harmonic transition-state theory on r2SCAN+rVV10//rev-vdW-DF2 run on reaction Ru(Me-amd)2(CO)2* → Ru(CH3NC(CH2)NCH3)(Me-amd)(CO)2* + H* on Ru(10-11), Me-amd: N,N'-dimethylacetamidinate (remark: the same calculation in rev-vdW-DF2 missed its lab check on barriers) finished: log₁₀ of the forward rate constant k_f (s⁻¹) at 200 °C = 11.7, log₁₀ of the forward rate constant k_f (s⁻¹) at 300 °C = 12.0, log₁₀ of the forward rate constant k_f (s⁻¹) at 400 °C = 12.2, base-10 logarithm of the per-site reverse rate constant in s⁻¹ at 300 °C and unit coverages = 5.6, log10 of the reactive sticking coefficient at 300 °C = 0.0
harmonic transition-state theory on optB88-vdW//rev-vdW-DF2 run on reaction AlH3(N(CH3)3)* → AlH2(N(CH3)3)* + H* on Mo(110) precovered with 5.3 Br per nm², surface cell area 1.12 nm² (remark: the same calculation in rev-vdW-DF2 missed its lab check on clean surfaces' barriers; the layer rearranges into a higher form than its reference, and a lower one may exist; it may split as it lands; may be too fast, as any rise to the separated fragments isn't counted) finished: log₁₀ of the forward rate constant k_f (s⁻¹) at 200 °C = 10.9, log₁₀ of the forward rate constant k_f (s⁻¹) at 300 °C = 11.3, log₁₀ of the forward rate constant k_f (s⁻¹) at 400 °C = 11.6